* a single Al adatom at a B step (with a triangular microfacet), with Bi in every second site of its edge, of Al(111): RPBE (remark: the same calculation in r2SCAN+rVV10 missed its lab check on barriers; it may sink or react before it hops; the added element's arrangement is assumed) terrace hopping barrier, upper terrace 0.126 eV
* clean W(110), surface W atom (bonded to 10 W, and to Cl and Ti of the adsorbate; level with the adsorbate-free surface's top heavy atom; one of 4 alike) beside intact adsorbed TiCl4, surface coverage 0.88 nm⁻²: r2SCAN on r2SCAN+rVV10 geometries (remark: at best metastable, as a reacted form is lower) ground-state Bader charge of W 0.08 e, Bader charge on core-ionised W, counting the hole's positive charge -0.52 e, spread of initial-state W 4f7/2 binding-energy shifts over like sites (maximum minus minimum) 0.18 eV
* outward diffusion of F at the Co/Si-terminated CoSi2(110) surface, the most weakly bound atom of an adsorbed layer of 9.9 F atoms/nm² (8 per cell), with the others left on the surface, from its most stable site 2.15 to 4.3 Å deep to that up to 2.15 Å deep: RPBE on rescaled rev-vdW-DF2 geometries (remark: not checked against measurements; the shallow and deep sites lie at nearly one depth; the layer reconstructs the surface, and other reconstructions may be lower; a host atom moved far off its site) overall electronic energy barrier (w/o ZPVE) 0.65 eV
* clean Mo(110), band of the symmetric C-H stretch of CH3 bonded to Al (one mode per cell) at the reacting site after the step AlMe2(OiPr) → AlMe(OiPr)* + Me*, A_cell = 1.1 nm²: rev-vdW-DF2 (remark: not checked against measurements; the product may have lower forms) infrared intensity per cell for polarization perpendicular to the surface 7.7 km/mol
* alpha-cristobalite SiO₂ (101) surface carrying 4.9 × 10¹⁴ single silanols/cm², band of the Si-O stretch of O bonded to Mo and Si (one mode per cell) at the reacting site after the step O-MoOCl3* + H2O → O-MoOCl2(OH)* + HCl (earlier: MoOCl4 binds at O-H and loses Cl as HCl), A_cell = 1.6 nm²: r2SCAN+rVV10 (remark: not checked against measurements; the product may have lower forms) infrared intensity per cell for polarization perpendicular to the surface 260 km/mol
* reaction 3 MoO2Br2(g) + 8 NH3(g) → MoN(s) + 2 MoOBr3(g) + 8 H2(g) + 7/2 N2(g) + 4 H2O(g): RPBE//rev-vdW-DF2 (remark: this method missed its lab check, putting depositions too far uphill) reaction energy without zero-point or thermal corrections 6.79 eV, reaction free energy at 200 °C with each gas at 1 bar 1.25 eV, reaction free energy at 300 °C with each gas at 1 bar 0.46 eV, reaction free energy at 400 °C with each gas at 1 bar -0.36 eV
* the gas-phase dissociative electron attachment e⁻ + Sb(SMe)3 → Sb(SMe)2 + SMe⁻: CCSD(T)//ωB97X-D3(BJ) (remark: not checked against measurements) minimum energy thermochemically required for the reaction at 0 K 0.64 eV
* In-Ga-Zn oxide (amorphous, 2:3:1 metal atomic ratio), O atom (neighbours Ga at 1.85 Å (which has 4 O), Zn at 2.02 Å (4 O), Ga at 2.15 Å (6 O), In at 2.17 Å (5 O); 3.77 Å from the defect) at an O vacancy (charge +2; the missing O was bonded to 1 In, 2 Ga and 1 Zn; nearest metals In at 2.0 Å, Ga at 2.0 Å, Zn at 2.2 Å, Ga at 2.4 Å and Ga at 3.4 Å), 1 eV broadening, energies calibrated against the measured ZnO peak: r2SCAN with a full core hole (remark: not checked against measurements; a learned potential made the glass; includes a lasting rearrangement of the glass) O K-edge XANES peak cross-section (only peak) 1.44 Mb
* atomic O adsorbed on Ir(111) precovered with 2.5 Me-amd per nm², 1.61 nm² cell, Me-amd: N,N'-dimethylacetamidinate: RPBE//rev-vdW-DF2 (remark: the same calculation in rev-vdW-DF2 missed its lab check on clean surfaces) E_f (vs. H₂O(g), H₂(g)) 0.90 eV
* ZrF* → Zr* + F* step on ZrSi₂(021) terminated by Si (axes c < a < b): optB88-vdW//rev-vdW-DF2 (remark: this method puts whole depositions too far uphill) ΔE_r (each adsorbed species calculated separately) 0.91 eV
* isolated Ti atom adsorbed on the clean α-Al₂O₃(0001) surface: rev-vdW-DF2 (remark: the same calculation in r2SCAN+rVV10 missed its lab check on metal adatoms) adatom adsorption energy E_ads (gas-phase atom as zero, negative if bound) -3.485 eV
* ZnGaInO₄, lattice O atom given an initial recoil energy, layered, Ga/Zn-ordered structure, axes b < a < c, bonded to 2 Ga and 2 Zn, 182-atom cell at 0 K, kicked about 3° off [-100], 58° from pointing at a bonded neighbour, on a line that passes 0.5 Å from the Ga atom 3.9 Å ahead: r2SCAN molecular dynamics (remark: this method missed its lab check in oxides; may be off, as a trajectory didn't conserve energy well) TDE for any surviving defect 23.7 eV, threshold displacement energy for Frenkel pair formation (not necessarily involving the struck atom) 23.7 eV
* β-Ga₂O₃ in C2/m, N_O–Li_Ga complex, charge +2, spin 1/2, on the Ga site with 4 O at a mean 1.84 Å and the O site with 3 Ga at a mean 1.87 Å, about C1 symmetry, nucleus: Ga with 6 O at 1.91 to 2.17 Å, 3.03 Å from the atom with the most spin: r2SCAN on HSE06 geometries (remark: the isotropic part lacks core polarization; in a test radical the isotropic part was over 25% off the all-electron value) isotropic hyperfine parameter a(⁶⁹Ga) 48.4 MHz, axial hyperfine coupling constant b of ⁶⁹Ga (with A∥ = a + 2b) 4.50 MHz
* In-Ga-Zn oxide (amorphous, 2:1:3 metal atomic ratio), Zn atom (bonded to 3 O and 1 H; to 4 O without the defect; 1.67 Å from the defect) at an O vacancy holding two H (charge +2; as one H on metal and a hydroxyl; the missing O was bonded to 1 Ga and 3 Zn; nearest metals Zn at 1.9 Å, Zn at 2.0 Å, Zn at 2.3 Å, Ga at 3.1 Å and Zn at 3.4 Å): HSE06 on r2SCAN geometries (remark: such values missed their lab check; a learned potential made the glass) ⁶⁷Zn quadrupolar coupling constant C_Q 11.8 MHz
* aqueous conversion of [WO3(C2H3NO2)]²⁻ (distorted trigonal bipyramidal, singlet, ligand bound by 1 O on N and 1 carbonyl O) to [WO3(C2H4NO2)(OH)]²⁻ (octahedral, singlet, ligand bound by 1 O on N and 1 carbonyl O, protonated at amide N), balanced by liquid water; ligand, in any protonation state: acetohydroxamate: LC-ωPBE-D3(BJ)/SMD//B3LYP-D4 with no outer waters (remark: not checked against measurements) ΔG° at 25 °C 18.9 kJ/mol
* Si₃₆O₇₅H₆ model of amorphous SiO₂ with a 1:6 OH-to-Si ratio, reaction Si-O + HBr → Si-Br + H-O of one molecule with one Si-O bond, for one 1.61 Å Si–O bond selected for low product energy, attacked Si coordinated by 4 O, leaving O by 2 Si, Si–O–Si angle 141°: transition-state theory on r2SCAN+rVV10 (remark: not checked against measurements; the glass is a bond-switching model; rough, as the saddle's unstable mode wasn't resolved; no tunnelling or back reaction) lg A at 900 °C (prefactor A in s⁻¹, incl. ZPVE contribution) 11.7